| Formula | Case | Method | Result |
|---|---|---|---|
| bare Ru(0001) surface | reaction FC6H4NH2 → C6H5FN* + H* (by N-H scission), 1.01 nm² periodic slab model | r²SCAN+rVV10 | d_TS(N–H) of the bond cleaved in the reaction 1.45 Å; lower bound on the saddle-point imaginary frequency 1331 1/cm |
| otherwise H-terminated GaN(0001) under +1.5% in-plane strain | reaction NH2* + H* → NH3(g) (recombinative desorption) at two neighbouring top atoms (Ga-NH2 and Ga-H), 0.75 ML H coverage, 1.08 nm² surface cell | r²SCAN+rVV10 | d(N–H) at the TS (bond formed) 1.43 Å; TS bond length of the Ga–H bond that is cleaved 1.81 Å; TS bond length of the Ga–N bond that is cleaved 1.93 Å; minimum possible magnitude of the imaginary frequency at the saddle point 1195 1/cm |